Relaxed structures from a DFT study of interstitial O at the perfect basal screw dislocation in AlN (P63mc)

They can include metastable forms and reference structures, such as a clean host or a free molecule. Learned potentials proposed many of the starting structures, and made any amorphous part.

The defect in the dipole's cell (Al288N288O, charge -2), relaxed in r2SCAN:
577
Lattice="16.2484 -14.9327 1.5532 16.1962 14.9327 -1.5536 0 0 12.4276" pbc="T T T"
N 22.757 7.143 -0.586
Al 10.13 7.749 -0.598
Al 11.931 10.234 -0.453
N 20.893 4.698 -0.397
Al 11.943 5.274 -0.383
N 11.926 7.169 -0.437
N 17.311 7.183 -0.366
Al 15.524 7.767 -0.359
Al 20.964 7.755 -0.431
N 15.523 9.661 -0.361
N 20.939 9.663 -0.432
Al 17.317 10.256 -0.352
N 15.536 4.69 -0.278
Al 17.332 5.288 -0.288
N 17.313 12.153 -0.284
Al 15.522 12.74 -0.265
N 11.929 2.186 -0.159
Al 20.911 2.803 -0.241
N 17.319 2.201 -0.119
Al 15.534 2.793 -0.129
N 15.567 -0.293 0.123
Al 17.354 0.305 0.098
N 20.929 -0.334 0.186
Al 11.962 0.281 0.163
Al 22.696 0.267 0.224
N 3.77 2.195 0.182
Al 29.053 2.795 0.163
N 17.363 -2.784 0.291
Al 15.571 -2.191 0.267
N 25.4 2.123 0.282
N 11.984 -2.778 0.355
Al 20.954 -2.218 0.386
N 10.204 -0.316 0.357
Al 10.182 -2.211 0.51
Al 7.442 2.773 0.517
N 10.202 -5.213 0.591
Al 22.76 -4.689 0.624
N 22.747 -2.797 0.595
N 7.44 4.671 0.58
Al 25.357 5.346 0.727
N 23.543 4.481 0.803
N 26.384 -5.289 0.93
N 9.214 7.157 0.94
Al 6.554 -4.707 0.981
N 6.521 -2.787 0.981
Al 26.397 -2.208 1.048
Al 23.639 2.698 0.964
Al 9.225 5.258 0.954
Al 23.728 7.638 1.028
N 19.984 7.196 1.104
Al 12.832 7.758 1.124
N 12.834 9.649 1.109
Al 20.008 10.265 1.123
N 28.185 -2.811 1.192
Al 4.734 -2.209 1.185
N 26.425 -0.335 1.194
N 9.177 2.177 1.24
N 12.847 4.681 1.197
Al 20.041 5.299 1.188
N 14.624 7.174 1.197
Al 18.208 7.774 1.179
N 18.208 9.673 1.193
Al 14.625 10.248 1.194
Al 6.482 0.308 1.317
N 18.229 4.701 1.271
Al 14.639 5.278 1.261
N 14.626 12.142 1.272
Al 18.215 12.742 1.277
N 4.718 -0.306 1.379
N 31.771 -0.296 1.431
Al 28.178 0.281 1.384
N 14.63 2.197 1.442
N 20.001 2.197 1.362
Al 12.841 2.786 1.38
Al 18.228 2.805 1.408
Al 1.111 0.301 1.46
N 14.652 -12.738 1.658
Al 18.237 -12.139 1.694
N 12.884 -0.297 1.732
N 18.255 -0.296 1.678
Al 14.661 0.297 1.658
Al 20.042 0.313 1.691
N 28.159 2.162 1.694
N 18.258 -10.24 1.835
Al 14.666 -9.647 1.84
N 14.675 -2.784 1.836
Al 18.264 -2.193 1.837
Al 4.68 2.794 1.778
Al 26.373 2.791 1.846
N 12.891 -10.244 1.893
Al 20.048 -9.651 1.926
N 14.671 -7.75 1.913
Al 18.258 -7.168 1.93
N 18.264 -5.274 1.921
Al 14.67 -4.682 1.915
N 20.049 -2.8 1.941
Al 12.881 -2.193 1.885
N 23.723 -0.322 1.947
Al 9.223 0.251 1.905
N 6.436 2.166 1.939
N 20.053 -7.757 2.017
N 9.381 -7.621 2.047
Al 12.863 -7.165 1.985
N 12.882 -5.265 1.996
Al 20.059 -4.691 1.997
N 9.241 -2.789 2.102
N 26.47 4.615 2.085
Al 6.506 5.255 2.123
O 24.472 6.104 2.135
Al 23.67 -7.184 2.236
N 23.677 -5.284 2.203
Al 9.257 -4.722 2.192
Al 23.68 -2.203 2.161
N 7.471 -5.293 2.503
Al 25.47 -4.694 2.467
Al 7.458 -2.217 2.522
Al 22.844 5.351 2.485
Al 10.13 7.751 2.51
N 25.461 -2.801 2.556
N 10.156 4.671 2.555
N 22.548 7.322 2.557
N 3.805 -2.771 2.729
N 7.502 -0.307 2.726
Al 25.443 0.278 2.746
N 22.648 2.131 2.705
N 20.951 4.722 2.728
Al 11.942 5.273 2.723
N 11.925 7.168 2.671
N 17.31 7.188 2.749
Al 20.832 7.825 2.668
N 15.521 9.664 2.748
N 20.877 9.726 2.675
Al 11.929 10.237 2.654
Al 29.081 -2.201 2.776
Al 10.151 2.783 2.78
N 15.536 4.691 2.829
Al 17.333 5.29 2.816
Al 15.522 7.769 2.751
Al 17.317 10.258 2.757
N 17.313 12.156 2.824
Al 15.521 12.743 2.842
N 29.091 -0.311 2.928
N 11.928 2.185 2.948
Al 20.927 2.836 2.865
N 2.016 -0.292 2.989
Al 3.803 0.298 2.981
Al 30.862 0.3 3.001
N 17.321 2.201 2.986
Al 15.536 2.794 2.977
N 17.337 -12.734 3.223
Al 15.545 -12.138 3.232
N 15.568 -0.293 3.229
Al 17.354 0.305 3.204
N 20.942 -0.319 3.293
Al 11.961 0.281 3.27
N 3.77 2.193 3.289
Al 29.044 2.808 3.264
N 15.569 -10.241 3.381
Al 17.355 -9.65 3.397
N 17.363 -2.783 3.399
Al 15.571 -2.192 3.373
Al 22.705 0.318 3.352
N 25.391 2.163 3.395
N 20.957 -10.239 3.479
Al 11.977 -9.651 3.476
N 17.361 -7.754 3.475
Al 15.563 -7.163 3.467
N 15.574 -5.266 3.47
Al 17.364 -4.679 3.466
N 11.981 -2.787 3.463
Al 20.96 -2.206 3.493
N 10.205 -0.321 3.463
N 11.976 -7.747 3.555
Al 20.963 -7.176 3.588
N 20.969 -5.28 3.567
Al 11.972 -4.684 3.56
Al 10.18 -2.219 3.612
Al 7.442 2.771 3.624
Al 25.366 5.416 3.581
Al 10.153 -7.151 3.707
N 10.191 -5.235 3.74
Al 22.762 -4.683 3.732
N 22.749 -2.789 3.705
N 7.44 4.67 3.687
N 22.755 -7.777 3.764
N 26.383 -5.287 4.037
N 9.214 7.157 4.047
Al 23.63 7.801 4.009
Al 6.521 -4.714 4.057
N 6.513 -2.784 4.081
Al 23.651 2.803 4.104
N 23.622 4.657 4.123
Al 9.225 5.258 4.061
Al 26.393 -2.196 4.152
N 19.971 7.202 4.24
Al 12.831 7.76 4.232
N 12.832 9.652 4.216
Al 20.003 10.273 4.247
N 28.18 -2.808 4.299
Al 4.726 -2.216 4.29
N 26.418 -0.319 4.295
N 9.177 2.175 4.346
N 12.846 4.682 4.304
Al 20.036 5.305 4.272
N 14.623 7.176 4.306
Al 18.199 7.779 4.306
N 18.205 9.677 4.309
Al 14.623 10.252 4.302
Al 6.48 0.302 4.421
N 18.228 4.702 4.375
Al 14.638 5.279 4.367
N 14.622 12.147 4.379
Al 18.213 12.745 4.388
N 4.714 -0.309 4.487
N 31.77 -0.293 4.538
Al 28.166 0.305 4.487
N 14.63 2.197 4.547
N 20 2.202 4.468
Al 12.841 2.786 4.486
Al 18.227 2.806 4.513
Al 1.109 0.303 4.567
N 14.644 -12.735 4.767
Al 18.237 -12.139 4.801
N 12.884 -0.296 4.838
N 18.256 -0.295 4.784
Al 14.661 0.297 4.764
Al 20.041 0.317 4.793
N 28.13 2.205 4.803
N 18.259 -10.24 4.943
N 14.675 -2.781 4.943
Al 18.265 -2.191 4.944
Al 4.68 2.794 4.884
Al 26.346 2.861 4.934
N 12.891 -10.234 5.014
Al 20.049 -9.65 5.033
Al 14.665 -9.643 4.953
N 14.673 -7.746 5.022
Al 18.26 -7.166 5.036
N 18.266 -5.271 5.028
Al 14.671 -4.679 5.023
N 20.052 -2.794 5.047
Al 12.88 -2.193 4.989
Al 9.222 0.249 5.008
N 6.435 2.165 5.045
N 20.054 -7.757 5.123
Al 12.867 -7.158 5.096
N 12.884 -5.259 5.11
Al 20.061 -4.686 5.103
N 23.724 -0.303 5.064
N 9.242 -2.777 5.215
N 26.346 4.742 5.15
Al 6.506 5.257 5.229
Al 23.67 -7.182 5.342
N 23.678 -5.282 5.309
Al 9.256 -4.701 5.317
Al 23.68 -2.188 5.27
N 9.301 -7.569 5.398
N 7.446 -5.215 5.611
Al 25.47 -4.686 5.572
Al 7.453 -2.215 5.621
Al 22.718 5.279 5.632
N 22.717 7.189 5.603
Al 10.129 7.753 5.616
N 25.46 -2.792 5.661
N 10.156 4.671 5.661
N 7.501 -0.305 5.832
Al 25.446 0.306 5.844
N 22.646 2.16 5.826
N 20.912 4.713 5.844
Al 11.941 5.273 5.829
N 11.924 7.169 5.777
Al 20.928 7.775 5.751
N 20.924 9.681 5.776
Al 11.927 10.243 5.76
N 3.805 -2.765 5.854
Al 29.078 -2.191 5.878
Al 10.152 2.782 5.887
N 15.535 4.69 5.935
Al 17.33 5.289 5.921
N 17.307 7.185 5.866
Al 15.521 7.769 5.862
N 15.521 9.665 5.857
Al 17.315 10.26 5.869
N 17.312 12.157 5.934
Al 15.52 12.744 5.949
N 29.085 -0.297 6.027
Al 20.906 2.817 5.981
N 2.014 -0.289 6.096
Al 3.801 0.302 6.086
Al 30.86 0.304 6.107
N 11.929 2.187 6.054
N 17.32 2.202 6.092
Al 15.534 2.794 6.083
N 17.335 -12.732 6.329
Al 15.543 -12.135 6.336
N 15.568 -0.292 6.336
Al 17.354 0.306 6.31
N 20.944 -0.309 6.4
Al 11.963 0.283 6.376
N 3.769 2.196 6.395
Al 29.04 2.809 6.369
N 15.569 -10.24 6.49
Al 17.355 -9.649 6.504
N 17.364 -2.782 6.505
Al 15.571 -2.189 6.48
Al 22.706 0.331 6.47
N 25.4 2.207 6.5
N 20.958 -10.239 6.585
Al 11.939 -9.624 6.575
N 17.364 -7.754 6.581
Al 15.568 -7.161 6.574
N 15.577 -5.265 6.578
Al 17.367 -4.678 6.572
N 11.982 -2.776 6.572
Al 20.961 -2.2 6.599
N 10.205 -0.311 6.571
N 11.986 -7.725 6.671
Al 20.964 -7.175 6.693
N 20.97 -5.278 6.673
Al 11.983 -4.667 6.673
Al 10.181 -2.204 6.719
Al 7.441 2.775 6.729
Al 22.762 -4.68 6.837
N 22.749 -2.785 6.81
N 7.44 4.672 6.793
Al 25.442 5.297 6.774
N 22.755 -7.777 6.869
Al 10.2 -7.098 6.885
N 10.196 -5.198 6.884
N 26.383 -5.284 7.142
Al 23.648 7.775 7.117
Al 6.528 -4.662 7.173
N 6.511 -2.759 7.2
Al 23.661 2.81 7.218
N 23.655 4.701 7.176
Al 9.225 5.258 7.167
N 9.214 7.157 7.153
Al 26.389 -2.186 7.256
N 20.016 7.197 7.329
Al 12.831 7.761 7.338
N 12.833 9.652 7.321
Al 20.023 10.254 7.347
N 28.177 -2.799 7.404
Al 4.723 -2.197 7.403
N 26.413 -0.303 7.398
N 12.845 4.683 7.41
Al 20.018 5.302 7.392
N 14.623 7.176 7.415
Al 18.225 7.775 7.404
N 18.221 9.672 7.412
Al 14.624 10.251 7.41
Al 6.479 0.311 7.526
N 9.176 2.18 7.455
N 18.221 4.702 7.484
Al 14.636 5.28 7.473
N 14.624 12.146 7.486
Al 18.218 12.74 7.495
N 4.712 -0.298 7.596
N 31.769 -0.291 7.643
Al 28.169 0.301 7.597
N 19.992 2.201 7.58
Al 12.841 2.788 7.593
Al 18.218 2.804 7.623
Al 1.109 0.302 7.674
N 14.629 2.198 7.654
N 14.64 -12.73 7.872
Al 18.235 -12.139 7.907
N 12.883 -0.294 7.947
N 18.255 -0.295 7.892
Al 14.661 0.298 7.871
Al 20.039 0.315 7.903
N 28.145 2.196 7.915
N 18.258 -10.241 8.05
Al 4.679 2.796 7.99
N 12.863 -10.232 8.107
Al 20.048 -9.651 8.139
Al 14.655 -9.648 8.054
N 14.68 -7.751 8.129
Al 18.262 -7.166 8.142
N 18.268 -5.271 8.134
Al 14.677 -4.676 8.131
N 14.675 -2.779 8.051
Al 12.88 -2.19 8.099
Al 18.265 -2.191 8.05
Al 9.222 0.26 8.116
Al 26.365 2.814 8.072
N 20.055 -7.758 8.228
Al 12.888 -7.155 8.204
N 12.892 -5.259 8.218
Al 20.062 -4.685 8.208
N 20.052 -2.792 8.152
N 23.719 -0.302 8.174
N 6.434 2.171 8.15
N 9.233 -2.753 8.327
N 26.373 4.696 8.294
Al 6.505 5.257 8.336
N 9.247 -7.731 8.409
Al 23.67 -7.183 8.447
N 23.678 -5.283 8.414
Al 9.249 -4.654 8.426
Al 23.676 -2.189 8.378
N 7.455 -5.245 8.702
Al 25.469 -4.685 8.678
Al 7.45 -2.189 8.738
Al 22.729 5.286 8.732
N 22.731 7.189 8.704
Al 10.129 7.751 8.721
N 25.46 -2.789 8.766
N 10.156 4.673 8.768
N 7.498 -0.29 8.944
N 22.653 2.172 8.911
N 20.922 4.713 8.942
Al 11.942 5.274 8.937
N 11.924 7.169 8.884
Al 20.94 7.77 8.866
N 20.934 9.673 8.883
Al 11.928 10.238 8.867
N 3.812 -2.779 8.956
Al 29.079 -2.194 8.986
Al 25.441 0.282 8.966
Al 10.151 2.786 8.996
N 15.532 4.691 9.041
Al 17.324 5.292 9.029
N 17.323 7.187 8.966
Al 15.53 7.768 8.966
N 15.528 9.663 8.962
Al 17.325 10.255 8.974
N 17.317 12.152 9.04
N 29.089 -0.302 9.134
Al 20.907 2.815 9.087
Al 15.524 12.74 9.056
N 2.017 -0.293 9.203
Al 3.801 0.305 9.196
Al 30.863 0.3 9.215
N 11.929 2.191 9.162
N 17.314 2.201 9.2
Al 15.531 2.794 9.19
N 17.335 -12.733 9.436
Al 15.542 -12.137 9.443
N 15.567 -0.292 9.443
Al 17.352 0.306 9.418
N 20.947 -0.31 9.508
Al 11.964 0.289 9.483
N 3.769 2.197 9.503
Al 29.048 2.803 9.485
N 15.562 -10.242 9.592
Al 17.352 -9.651 9.609
N 17.364 -2.783 9.611
Al 15.573 -2.189 9.587
Al 22.707 0.334 9.586
N 25.4 2.18 9.613
N 20.957 -10.238 9.692
Al 11.959 -9.639 9.694
N 17.368 -7.756 9.687
Al 15.576 -7.163 9.679
N 15.58 -5.267 9.683
Al 17.369 -4.678 9.679
N 11.972 -2.785 9.678
Al 20.962 -2.204 9.707
N 10.205 -0.301 9.679
N 11.971 -7.738 9.755
Al 20.962 -7.178 9.8
N 20.968 -5.283 9.779
Al 11.971 -4.681 9.772
Al 10.181 -2.187 9.83
Al 7.441 2.775 9.836
Al 10.166 -7.157 9.926
Al 22.76 -4.689 9.941
N 22.746 -2.799 9.913
N 7.439 4.673 9.9
Al 25.45 5.281 9.927
N 22.755 -7.777 9.976
N 10.177 -5.251 9.95
N 26.383 -5.286 10.247
N 23.656 4.683 10.243
Al 6.538 -4.679 10.284
N 6.517 -2.772 10.304
Al 23.665 2.794 10.324
Al 9.224 5.259 10.275
N 9.214 7.158 10.26
Al 23.665 7.751 10.254
Al 26.394 -2.199 10.365
N 20.03 7.196 10.439
Al 12.832 7.759 10.443
N 12.834 9.649 10.427
N 28.182 -2.807 10.511
Al 4.727 -2.206 10.509
N 26.424 -0.321 10.506
N 12.846 4.683 10.518
Al 20.012 5.3 10.496
N 14.624 7.175 10.516
Al 18.235 7.773 10.513
N 18.226 9.67 10.519
Al 14.625 10.248 10.514
Al 20.033 10.245 10.458
Al 6.479 0.313 10.637
N 9.175 2.182 10.563
N 18.216 4.702 10.584
Al 14.638 5.279 10.582
N 14.626 12.142 10.592
Al 18.222 12.736 10.602
N 4.714 -0.304 10.702
N 31.773 -0.296 10.75
Al 28.174 0.294 10.705
N 19.985 2.196 10.678
Al 12.841 2.788 10.702
Al 18.217 2.805 10.728
Al 1.113 0.3 10.782
N 14.629 2.198 10.762
N 14.646 -12.735 10.981
Al 18.236 -12.139 11.014
N 18.253 -0.297 10.998
Al 14.661 0.298 10.978
Al 20.037 0.313 11.009
N 28.147 2.188 11.022
N 12.883 -0.296 11.051
Al 4.679 2.797 11.098
N 12.871 -10.239 11.219
N 18.257 -10.241 11.155
Al 20.048 -9.651 11.246
Al 14.658 -9.649 11.163
N 14.682 -7.752 11.227
N 18.266 -5.274 11.242
Al 14.676 -4.678 11.233
N 14.675 -2.781 11.155
Al 12.88 -2.192 11.202
Al 18.264 -2.193 11.157
Al 9.222 0.26 11.228
Al 26.362 2.81 11.197
N 20.054 -7.758 11.337
Al 12.889 -7.16 11.295
Al 18.26 -7.168 11.25
N 12.89 -5.262 11.311
Al 20.059 -4.691 11.314
N 20.049 -2.8 11.256
N 23.739 -0.348 11.264
N 6.434 2.17 11.258
N 9.236 -2.761 11.42
N 26.369 4.682 11.426
Al 6.505 5.256 11.444
N 9.26 -7.747 11.472
N 23.678 -5.284 11.522
Al 9.254 -4.665 11.513
Al 23.684 -2.22 11.477
Al 23.669 -7.184 11.555
N 7.464 -5.265 11.81
Al 25.473 -4.696 11.786
Al 7.452 -2.2 11.846
Al 22.709 5.237 11.814
N 25.467 -2.804 11.875
N 10.156 4.673 11.876
N 7.498 -0.297 12.049
N 22.623 2.065 11.967
N 3.816 -2.786 12.061
Al 29.082 -2.201 12.093
Al 25.45 0.257 12.071
Al 10.152 2.786 12.103
N 29.093 -0.311 12.24
N 2.019 -0.296 12.31
Al 3.803 0.302 12.303
Al 30.865 0.298 12.321
N 17.339 -12.735 12.544
Al 15.547 -12.139 12.551
N 15.569 -10.242 12.698
Al 17.355 -9.65 12.716
N 20.956 -10.238 12.8
Al 11.945 -9.645 12.812
N 17.362 -7.755 12.795
N 12.004 -7.743 12.84
Al 15.565 -7.164 12.788
N 15.574 -5.267 12.789
Al 17.365 -4.68 12.786
Al 20.962 -7.178 12.908
N 20.967 -5.282 12.887
Al 11.985 -4.67 12.872
Al 10.222 -7.117 12.963
N 22.755 -7.777 13.084
